Task: estimate the HSEsol result for Au4CaSrY2Zn4 in C2/m, #12.
Answer: volume 22 Å³ per atom

Q: What does MS-B86bl give for LaAg4 in I4/mmm?
A: The density of states within about 0.2 eV of the Fermi level is 0.417 states/eV per atom.

Task: estimate the PET-OMAD-S (machine-learned potential) result for α-lithium oxide (+4.5% uniaxial strain along [001]).
Answer: energy relative to the unstrained cell 9.904 meV/atom and uniaxial stress, positive in tension 8.753 GPa

Task: estimate the r2SCAN+D3(BJ) result for GeS4Sc2 in R-3m, #166.
Answer: volume 23 Å³ per atom